Simulation summary

| Formula | Case | Theory | Remark | Result |
|---|---|---|---|---|
| the reaction Ru(cyclo[C(CHCH3)CHCHCHCH])(EtCp)* → Ru(EtCp)* + cyclo[C(CHCH3)CHCHCHCH]* on Ru/Si-terminated CsCl-type RuSi(110) | - | rev-vdW-DF2 | - | ruthenium-carbon distance in the activated complex (bond being broken) 2.90 Å; imaginary frequency of the transition state (magnitude, rigid slab) 48 cm-1; net QTAIM charge on the adsorbate in the transition state -0.46 e; ZPE correction to Ea,fwd 0.01 eV |
| Ca and Hf co-doped wurtzite Al0.75Sc0.25N (8.33% and 8.33% of cation sites, respectively) | stress-free, one quasi-random Al28Sc12Hf4Ca4N48 cell | LDA | - | √(C33^D/ρ) 7.50 km s⁻¹ |
| bare monoclinic HfO2(-111) | ligand transfer O* + BF3 → O-BF2* + F*, which hands F to a top Hf atom (originally bonded to 6 O), 1.31 nm² cell | r2SCAN+rVV10 | not checked against measurements; a higher saddle may lie on the way; the saddle covers only a later part of the step | activation energy Ea, referenced to the adsorbed state 0.42 eV; ETS relative to the separated reactants -2.14 eV |
| reactant complex (RC) of the protolysis WO2Cl2(g) + CH3OH(g) → WO2(CH3O)Cl(g) + HCl(g) | singlet | PW6B95-D3(BJ)//ωB97X-D3(BJ) | not checked against measurements | relative enthalpy ΔH at 298 K (isolated reactants taken as zero) -48.2 kJ mol⁻¹ |
| SiH2CH3_ad → SiHCH3_ad + H_ad on δ-Ni2Si (100) (Ni-terminated, axes b < a < c) | - | RPBE//rev-vdW-DF2 | not checked against measurements | reaction energy at infinite separation of the adsorbed species 0.34 eV |
| amorphous In-Ga-Zn oxide (In:Ga:Zn = 3:1:2) | O atom (bonded to 1 In, 1 Ga and 1 Zn at 1.83 to 2.07 Å), defect-free, quenched sample 1 | LAK on r2SCAN geometries | such values missed their lab check; a learned potential made the glass | C_Q (e²qQ/h) of ¹⁷O 4.52 MHz |
| gas-phase reaction TiCp(OMe)3 + HF → TiF(OMe)3 + CpH | - | ωB97M-V//PBE0-D3(BJ) | not checked against measurements; the barrier from the reactants' complex may be much higher | apparent enthalpy barrier of the single step at 298 K, relative to infinitely separated reactants 48.6 kJ mol⁻¹; one-step Gibbs free energy barrier at 298 K and 1 bar relative to the separated reactants 92 kJ mol⁻¹; one-step Gibbs free energy barrier at 500 K and 1 bar relative to the separated reactants 122 kJ mol⁻¹; one-step Gibbs free energy barrier at 700 K and 1 bar relative to the separated reactants 152 kJ mol⁻¹ |
| gas-phase reaction Al(CH3)3 + Si(OH)(OSiH3)3 → Al(CH3)2(OH) + Si(CH3)(OSiH3)3 | second reactant: a molecular model of a lone silanol; surface modeled: silica | PW6B95-D3(BJ)//ωB97X-D3(BJ) | not checked against measurements | heat of reaction ΔH at 298 K -43.3 kJ mol⁻¹ |
| a-Al2O3 with an OH site density of 7.2 sites/nm² | isopropoxodimethylaluminium adsorbed on a full inhibitor layer of (dimethylamino)trimethylsilane (bound by SiMe3(NMe2) + H* → SiC3H9* + C2H7N; 2.7 per nm²), less one molecule per cell,, 1.11 nm² cell, gas at 10 Pa | transition-state theory on r2SCAN+rVV10 | not checked against measurements; one patch of a glass that a learned potential made; the slab has a lower form; with estimated vibrations | base-10 logarithm of the equilibrium fractional coverage of the intact adsorbate at 250 °C, without reactions 0.0 |
| amorphous Ga-Zn oxide (Ga:Zn = 1:5) | O atom (neighbours Ga at 1.85 Å (which has 3 O), Zn at 1.97 Å (4 O), Zn at 2.03 Å (4 O), Zn at 2.20 Å (5 O); 2.97 Å from the defect) at an O vacancy (charge +1; the missing O was bonded to 1 Ga and 3 Zn; nearest metals Ga at 1.5 Å, Zn at 1.9 Å, Zn at 2.2 Å, Zn at 2.3 Å and Zn at 3.4 Å) | HSE06 on r2SCAN geometries | a learned potential made the glass; this form is never the stable one in HSE06 | site-projected s spin magnetisation (PAW sphere) 0.003 electrons; p-projected spin density integrated over the atomic PAW sphere 0.071 electrons |
| MeSO3H adsorbed on Mo(110), with half a layer of O in threefold hollows (2×1) | coverage 0.89 per nm², intact | rev-vdW-DF2 | not checked against measurements; at best metastable, as a reacted form is lower in r2SCAN+rVV10 | adsorption energy, defined as E(adsorbate/surface) − E(surface) − E(free adsorbate) -1.09 eV |
| Ru(0001) (clean surface) | O atom (bonded to Mo, and to Ru of the surface; one of 2 alike) of intact adsorbed MoO2Cl2, coverage 0.99 per nm² | RPBE ΔSCF on r2SCAN+rVV10 geometries | its lab check passed, but had no case like this; partly dissociated, with a bond stretched by over 18%; at best metastable, as a reacted form is lower | O 1s core-level binding energy relative to EF (calibrated against one experimental peak) 529.86 eV |